With r²SCAN, we obtain for Mg3Co2Ga7 (C2/c) a V/N of 16.2 Å^3/atom. With r2SCAN+rVV10, we obtain for a tetragonal WO3(001)/orthorhombic CaTiO3(010) junction a separation work of 0.540 J/m^2 and a minimum interfacial distance of 2.47 Å. Calculations on a fcc Ag(110)/cubic MgAl2O4(110) junction with r2SCAN+rVV10 (remark: this method failed a lab check: work of separation) yield a separation work of 0.864 J/m^2. Calculations on YVO4(100) covered by Sn(100) with r2SCAN+rVV10 yield an interface distance d_int of 2.28 Å. Calculations on P-3m1 CaZn2P2(0001) on Cmce LaOS(110) with r2SCAN+rVV10 yield a separation work of 0.708 J/m^2, a minimum interfacial distance of 2.33 Å and an interface dipole of 0.988 eV. Calculations on the interface of CdSe1−xTex (x = 0.875) with Hg0.5Mg0.5S0.125Se0.125Te0.75 on a (001) CdTe substrate with HSE06 with spin–orbit coupling yield a ΔEc (Hg0.5Mg0.5S0.125Se0.125Te0.75 relative to CdSe0.125Te0.875) of -0.165 eV, a ΔEv (CdSe0.125Te0.875 relative to Hg0.5Mg0.5S0.125Se0.125Te0.75) of 0.0581 eV, a calculated energy gap of CdSe0.125Te0.875 of 1.14 eV and a calculated energy gap of Hg0.5Mg0.5S0.125Se0.125Te0.75 of 1.03 eV. Calculations on Cmcm NbB(010) on Fm-3m ZrN(100), fit 2 with r2SCAN+rVV10 yield a separation work of 2.41 J/m^2, a minimum interfacial distance of 2.37 Å and a contact potential difference Φ(NbB) − Φ(ZrN) of 1.94 eV. With r2SCAN+rVV10, we obtain for a tetragonal TiAl3(001)/cubic GaSb(100) junction a minimum interfacial distance of 2.64 Å. Calculations on Pm-3m SrTiO3(100) on P41212 MgAs4(101) with r2SCAN+rVV10 yield a separation work of 0.889 J/m^2, a minimum interfacial distance of 2.06 Å and an interface dipole of -0.678 eV. Calculations on Cmc21 Sr2Nb2O7(010) on I4/mmm Sr2TiO4(001) with r2SCAN+rVV10 yield a separation work of 1.07 J/m^2, a minimum interfacial distance of 2.47 Å and an interface dipole of 1.14 eV. With r²SCAN, we obtain for NiGa on GaAs(110) an interfacial energy γ of 0.986 J/m^2. With HSE06 with spin–orbit coupling, we obtain for the interface of CdSe with MgS1−xTex (x = 0.5625) on a (001) Cd0.6875Mg0.3125Se substrate a ΔEc (MgS0.4375Te0.5625 relative to CdSe) of 1.52 eV, a ΔEv (CdSe relative to MgS0.4375Te0.5625) of -0.0493 eV, a calculated energy gap of CdSe of 1.38 eV and a calculated energy gap of MgS0.4375Te0.5625 of 2.84 eV. With r2SCAN+rVV10, we obtain for a β′-TaRu(101)/hexagonal Sc2O2S(0001) junction a minimum interfacial distance of 2.04 Å and an interface dipole of 0.985 eV. Calculations on a hexagonal GaN(11-20)/rhombohedral LaAlO3(01-12) junction with r2SCAN+rVV10 yield a minimum interfacial distance of 1.88 Å. With r2SCAN+rVV10, we obtain for a body-centered tetragonal In(101)/orthorhombic Nb3B4(001) junction, coincidence cell 4 a separation work of 3.18 J/m^2, a minimum interfacial distance of 2.81 Å and a contact potential difference Φ(In) − Φ(Nb3B4) of -0.0616 eV. With r2SCAN+rVV10, we obtain for an orthorhombic V3B4(110)/cubic TiC(100) junction a separation work of 3.80 J/m^2, a minimum interfacial distance of 2.01 Å and a contact potential difference Φ(V3B4) − Φ(TiC) of 0.188 eV. With r2SCAN+rVV10 with HSE06 band edges, we obtain for I-42d ZnGeAs2(101) on R-3m CsICl2(01-12) a ΔEv (ZnGeAs2 relative to CsICl2) of 0.989 eV and a ΔEc (ZnGeAs2 relative to CsICl2) of -1.20 eV. With r2SCAN+rVV10, we obtain for SrF2(111) covered by Ir(111) (remark: this method failed a lab check: a work of adhesion's change between two substrates) an ideal work of separation (W_sep) of 0.540 J/m^2, a work of adhesion Wad (at most 2γ_metal) of 0.540 J/m^2 and a wetting angle of 144 degrees. With r2SCAN+rVV10, we obtain for a tetragonal SrTiN2(001)/hexagonal Al5C3N(0001) junction a separation work of 1.15 J/m^2, a minimum interfacial distance of 2.01 Å and an interface dipole of -1.96 eV. With r2SCAN+rVV10, we obtain for Im-3m Li(110) on Pm-3m LaPb3(110), fit 2 a separation work of 1.52 J/m^2, a minimum interfacial distance of 2.84 Å and a contact potential difference Φ(Li) − Φ(LaPb3) of -0.745 eV. With r2SCAN with HSE06 band edges, we obtain for Yb3Ge5 on InGaP2(001) (remark: this method failed a lab check: a barrier's change between two contacts on one III–V crystal; this method failed a lab check: a barrier's change between two nitrides or other such compounds on Si or Ge) a barrier height ΦBn of 0.268 eV and a barrier height ΦBp of 1.47 eV. Calculations on the Ag(Zn) alloy at 650 K with r²SCAN yield a grain boundary segregation free energy of -0.164 eV, a lowest site segregation energy ΔE_seg of -0.273 eV and a solute-induced volume change ΔV per solute atom of -3.12 Å3. With r2SCAN+rVV10, we obtain for a tetragonal Sn(110)/tetragonal BaNb4O6(100) junction, coincidence cell 3 a separation work of 1.71 J/m^2, a minimum interfacial distance of 2.81 Å and a contact potential difference Φ(Sn) − Φ(BaNb4O6) of 1.22 eV. Calculations on half-Heusler LiZnN(110) on top of cubic InP(110) with r2SCAN+rVV10 with HSE06 band edges yield a ΔEv (LiZnN relative to InP) of -0.226 eV and a ΔEc (LiZnN relative to InP) of 0.291 eV.